{"formula": "monoclinic hafnia", "case": "C atom occupying an O lattice site adjacent to a Ca atom occupying a Hf lattice site, charge -1, spin 1/2, on the O site with 3 Hf at a mean 2.08 Å, about C1 symmetry, nucleus: Hf with 6 O at 2.03 to 2.28 Å and 1 C at 2.22 Å, 2.22 Å from the atom with the most spin", "xc": "r2SCAN on HSE06 geometries", "net spin on the atom (in its Voronoi cell) [electrons]": 0.012}
{"formula": "β-Ga2O3", "sg": "C2/m", "case": "Sr on Ga's site, charge +2, spin 3/2, on the Ga site with 6 O at a mean 2.00 Å, about Cs symmetry, nucleus: Ga with 4 O at 1.81 to 1.87 Å, 3.89 Å from the atom with the most spin, mean of 2 alike", "xc": "HSE", "remark": "a lower, rearranged state exists; a state with opposed spins is lower; the ground state is unsure", "net spin on the atom (in its Voronoi cell) [electrons]": -0.003, "net s spin on the atom (in its PAW sphere) [electrons]": -0.003, "net p spin on the atom (in its PAW sphere) [electrons]": -0.005, "net d spin on the atom (in its PAW sphere) [electrons]": 0.004}
{"formula": "HZO", "sg": "Pc, #7", "case": "Al atom occupying a Zr lattice site adjacent to a F atom occupying an O lattice site, polar orthorhombic phase, Hf and Zr in alternate (001) planes, charge -1, spin 1/2, on the O site with 1 Hf and 2 Zr at a mean 2.11 Å, about C1 symmetry, nucleus: Hf with 7 O at 2.05 to 2.25 Å, 3.44 Å from the atom with the most spin", "xc": "r2SCAN on HSE06 geometries", "net spin on the atom (in its Voronoi cell) [electrons]": 0.019}
{"formula": "diamond cubic Si", "sg": "Fd-3m", "case": "S on Si's site next to Se on Si's site, charge +1, spin 1/2, about C3v symmetry, nucleus: Si with 4 Si at 2.35 to 2.37 Å, 3.79 Å from the atom with the most spin, mean of 6 alike", "xc": "DD-PBE0 on HSE06 geometries", "remark": "probably depends on the cell's size; sensitive to the k-mesh", "net spin on the atom (in its Voronoi cell) [electrons]": 0.009}
{"formula": "bixbyite indium(III) oxide", "case": "Ti atom occupying an In lattice site adjacent to a native O interstitial, charge +2, spin 1/2, on the In site with 6 O at a mean 2.19 Å, about C1 symmetry, nucleus: In with 6 O at 2.13 to 2.24 Å, 4.94 Å from the atom with the most spin", "xc": "PBEsol on HSE06 geometries", "net spin on the atom (in its Voronoi cell) [electrons]": 0.001}
{"formula": "hexagonal lanthana", "case": "Sr atom occupying a La lattice site adjacent to an Y atom occupying a La lattice site, charge 0, spin 1/2, about C1 symmetry, nucleus: La with 7 O at 2.32 to 2.85 Å, 2.85 Å from the atom with the most spin", "xc": "PBEsol on HSE06 geometries", "remark": "a lower, rearranged state exists", "net spin on the atom (in its Voronoi cell) [electrons]": 0.007}
{"formula": "tetragonal rutile tin dioxide", "case": "Al atom occupying a Sn lattice site adjacent to a Ga atom occupying a Sn lattice site, charge -1, spin 1/2, about Cs symmetry, nucleus: Sn with 6 O at 2.06 to 2.10 Å, 3.69 Å from the atom with the most spin", "xc": "r2SCAN on HSE06 geometries", "net spin on the atom (in its Voronoi cell) [electrons]": -0.001}
{"formula": "cubic gallium arsenide", "case": "Pd atom occupying a Ga lattice site, charge 0, spin 3/2, about Td symmetry, nucleus: Pd with 4 As at 2.45 to 2.46 Å, part of the defect and with the most spin", "xc": "r2SCAN on HSE06 geometries", "remark": "the ground state is unsure", "net spin on the atom (in its Voronoi cell) [electrons]": 0.850}
{"formula": "zinc-blende GaP", "sg": "F-43m", "case": "Ge on P's site, charge 0, spin 1/2, about C1 symmetry, nucleus: P with 4 Ga at 2.36 to 2.38 Å, 3.89 Å from the atom with the most spin", "xc": "PBEsol on HSE06 geometries", "remark": "sensitive to the k-mesh", "net spin on the atom (in its Voronoi cell) [electrons]": 0.045}
{"formula": "bixbyite yttria", "case": "Zr atom occupying an Y lattice site adjacent to a Zr atom occupying an Y lattice site, charge -1, spin 1/2, on the Y site with 6 O at a mean 2.28 Å and the Y site with 6 O at a mean 2.28 Å, about C1 symmetry, nucleus: Zr with 6 O at 2.16 to 2.26 Å, part of the defect and with the most spin", "xc": "HSE", "net spin on the atom (in its Voronoi cell) [electrons]": 0.455, "net s spin on the atom (in its PAW sphere) [electrons]": 0.046, "net p spin on the atom (in its PAW sphere) [electrons]": 0.001, "net d spin on the atom (in its PAW sphere) [electrons]": 0.265, "net f spin on the atom (in its PAW sphere) [electrons]": 0.001}
{"formula": "w-aluminum nitride", "case": "Sc atom occupying an Al lattice site adjacent to a Si atom occupying an Al lattice site, charge 0, spin 1/2, about C1 symmetry, nucleus: Si with 4 N at 1.71 to 1.79 Å, part of the defect, 3.18 Å from the atom with the most spin", "xc": "DD-PBE0 on HSE06 geometries", "net spin on the atom (in its Voronoi cell) [electrons]": 0.015}
{"formula": "beta-silicon nitride", "case": "Cd atom occupying a Si lattice site, charge 0, spin 1, about Cs symmetry, nucleus: Cd with 4 N at 2.03 to 2.13 Å, part of the defect, 2.1 Å from the atom with the most spin", "xc": "PBEsol on HSE06 geometries", "net spin on the atom (in its Voronoi cell) [electrons]": 0.042}
{"formula": "monoclinic zirconium dioxide", "case": "Ag atom occupying a Zr lattice site, charge 0, spin 1/2, about C1 symmetry, nucleus: Ag with 4 O at 1.94 to 2.01 Å, part of the defect, 3.02 Å from the atom with the most spin", "xc": "DD-PBE0 on HSE06 geometries", "remark": "a lower, rearranged state exists", "net spin on the atom (in its Voronoi cell) [electrons]": 0.004}
{"formula": "α-aluminum oxide", "sg": "R-3c, #167", "case": "Ca atom occupying an Al lattice site adjacent to a Si atom occupying an Al lattice site, charge -1, spin 1/2, about C1 symmetry, nucleus: Si with 3 O at 1.67 to 1.75 Å, part of the defect and with the most spin", "xc": "PBEsol on HSE06 geometries", "remark": "this charge is never the stable one", "net spin on the atom (in its Voronoi cell) [electrons]": 0.459}
{"formula": "wurtzite gallium nitride", "sg": "P6_3mc, #186", "case": "Ge atom occupying a Ga lattice site adjacent to a Mn atom occupying a Ga lattice site, charge +1, spin 2, about C1 symmetry, nucleus: Mn with 4 N at 1.92 to 2.08 Å, part of the defect and with the most spin", "xc": "PBEsol on HSE06 geometries", "net spin on the atom (in its Voronoi cell) [electrons]": 3.556}
{"formula": "Si2N2O", "sg": "Cmc21", "case": "F on O's site next to F on O's site, charge -1, spin 1/2, about Cs symmetry, nucleus: Si with 1 O at 1.64 Å and 3 N at 1.72 to 1.73 Å, 3.03 Å from the atom with the most spin, mean of 2 alike", "xc": "PBEsol on HSE06 geometries", "remark": "this charge is never the stable one", "net spin on the atom (in its Voronoi cell) [electrons]": 0.011}
{"formula": "zinc-blende silicon carbide", "case": "Fe atom occupying a Si lattice site, 3C polytype, charge 0, spin 2, about C3v symmetry, nucleus: Fe with 4 C at 1.97 to 1.99 Å, part of the defect and with the most spin", "xc": "r2SCAN on HSE06 geometries", "remark": "may be spin-contaminated", "net spin on the atom (in its Voronoi cell) [electrons]": 3.346}
{"formula": "cubic diamond (carbon)", "case": "Mg–vacancy pair, charge +1, spin 3/2, about C2h symmetry, nucleus: C with 4 C at 1.54 to 1.56 Å, 4.46 Å from the atom with the most spin, mean of 8 alike", "xc": "r2SCAN on HSE06 geometries", "remark": "a state with opposed spins is lower; the ground state is unsure", "net spin on the atom (in its Voronoi cell) [electrons]": 0.020}
{"formula": "HfSiO4", "sg": "I41/amd", "case": "F on O's site next to Si on Hf's site, charge 0, spin 1/2, about C1 symmetry, nucleus: F with 1 Si at 1.62 Å and 1 Hf at 2.43 Å, part of the defect, 2.78 Å from the atom with the most spin", "xc": "HSE", "net spin on the atom (in its Voronoi cell) [electrons]": 0.040, "net s spin on the atom (in its PAW sphere) [electrons]": 0.002, "net p spin on the atom (in its PAW sphere) [electrons]": 0.007}
{"formula": "α-quartz silica", "case": "Hf atom occupying a Si lattice site adjacent to a native O interstitial, charge +2, spin 1, about C1 symmetry, nucleus: Hf with 6 O at 1.89 to 2.62 Å, part of the defect, 3.44 Å from the atom with the most spin", "xc": "DD-PBE0 on HSE06 geometries", "net spin on the atom (in its Voronoi cell) [electrons]": -0.001}
{"formula": "zinc-blende SiGe", "case": "Pd atom occupying a Si lattice site, an ordered alloy, charge -1, spin 1/2, about C1 symmetry, nucleus: Si with 4 Ge at 2.40 to 2.41 Å, 3.99 Å from the atom with the most spin, mean of 2 alike", "xc": "HSE", "remark": "not the lowest state that a search found; the ground state is unsure; sensitive to the k-mesh", "net spin on the atom (in its Voronoi cell) [electrons]": 0.031, "net s spin on the atom (in its PAW sphere) [electrons]": 0.003, "net p spin on the atom (in its PAW sphere) [electrons]": 0.008, "net d spin on the atom (in its PAW sphere) [electrons]": 0.002}
{"formula": "tetragonal STO", "sg": "I4/mcm, #140", "case": "Ru atom occupying a Ti lattice site, charge 0, spin 1, about C1 symmetry, nucleus: Ti with 6 O at 1.87 to 2.04 Å, 3.92 Å from the atom with the most spin", "xc": "PBEsol on HSE06 geometries", "remark": "some of the distortion may be the host's own", "net spin on the atom (in its Voronoi cell) [electrons]": 0.018}
{"formula": "diamond-cubic germanium", "case": "substitutional Au, at the measured lattice, charge -2, spin 1/2, about Cs symmetry, nucleus: Au with 4 Ge at 2.42 to 2.45 Å, part of the defect, 2.45 Å from the atom with the most spin", "xc": "r2SCAN on HSE06 geometries", "remark": "sensitive to the k-mesh", "net spin on the atom (in its Voronoi cell) [electrons]": 0.164}
{"formula": "wurtzite ZnO", "sg": "P63mc", "case": "Ag on Zn's site next to N on O's site, charge -1, spin 1/2, about C3v symmetry, nucleus: Ag with 1 N at 2.14 Å and 3 O at 2.25 to 2.26 Å, part of the defect, 2.14 Å from the atom with the most spin", "xc": "PBEsol on HSE06 geometries", "net spin on the atom (in its Voronoi cell) [electrons]": 0.262}
{"formula": "BN", "sg": "F-43m", "case": "vanadium (V, which isn't a vacancy) on B's site, charge -1, spin 3/2, about C3v symmetry, nucleus: V with 4 N at 1.85 to 1.86 Å, part of the defect and with the most spin", "xc": "DD-PBE0 on HSE06 geometries", "net spin on the atom (in its Voronoi cell) [electrons]": 2.227}
{"formula": "ZrSiO4", "sg": "I41/amd", "case": "P on Si's site next to a vacancy of O, charge 0, spin 1/2, about Cs symmetry, nucleus: Si with 4 O at 1.63 Å, 3.62 Å from the atom with the most spin", "xc": "r2SCAN on HSE06 geometries", "net spin on the atom (in its Voronoi cell) [electrons]": 0.006}
{"formula": "magnesium oxide", "sg": "Fm-3m, #225", "case": "Os atom occupying a Mg lattice site, charge -1, spin 1/2, about D4h symmetry, nucleus: Os with 6 O at 2.19 to 2.43 Å, part of the defect and with the most spin", "xc": "PBEsol on HSE06 geometries", "net spin on the atom (in its Voronoi cell) [electrons]": 0.528}